Simulation summary

Pb4ZrTi3O12 (space group I4mm)
functional: r2SCANh
computed band gap: 3.2 eV

orthorhombic Nd2Ga2Ge (space group Cmcm)
functional: r²SCAN
ratio of the second-greatest to the greatest of the three principal plasma energies: 0.80
share of sunlight that a flat surface absorbs: 52 %
transmittance of daylight through a film 10 nm thick: 27 %
plasmonic quality −ε1/ε2 at 633 nm: 0.00
reflectance at 633 nm: 43 %
contrast of the reflectance between polarisations at 633 nm: 4 points

rhombohedral Mo4Ru (space group R-3m), (01-18)-oriented surface
functional: r²SCAN
surface energy: 3.0 J/m2

orthorhombic YInSe3 (space group Cmc21), elements: metals
functional: HSE06+D3
energy of the cheapest swap of two unlike atoms: 1.05 eV

monoclinic Cu2ZnSiSe3S (space group Cm)
functional: Boltzmann equation in r2SCAN
share of the lattice thermal conductivity that is tunnelling between modes at 300 K by the Boltzmann equation in r2SCAN: 2.02 %
ratio of the best direction's lattice thermal conductivity to the worst's at 300 K by the Boltzmann equation in r2SCAN: 1.04
lattice thermal conductivity in its worst direction at 300 K by the Boltzmann equation in r2SCAN: 5.22 W/(m K)
mean width of the phonons, as a share of their frequency, at 300 K by the Boltzmann equation in r2SCAN: 2.39 %
mean lattice thermal conductivity at 300 K by the Boltzmann equation in r2SCAN: 5.29 W/(m K)

rocksalt TiN
functional: r2SCAN, from the optical spectrum
plasma energy of the free electrons: 7.85 eV
observed: plasma energy = 7 eV

trigonal Ca2TeCl2 (space group P-3m1)
functional: r2SCAN+rVV10
density: 3.35 g/cm³
energy above competing phases: 31 meV/atom
cohesive energy: 4.34 eV/atom

hexagonal NbFeB (space group P-62m), (20-21)-oriented surface
functional: r²SCAN
surface energy: 3.2 J/m2